{"formula": "SrWO4", "sg": "P2/c", "case": "+3% uniaxial strain along [001]", "xc": "HSE06", "calculated minimum vertical band gap [eV]": 4.805}
{"formula": "Ag1 Cd1 S2 Tl1", "sg": "P2/c", "xc": "HSE06", "calculated minimum vertical band gap [eV]": 2.624}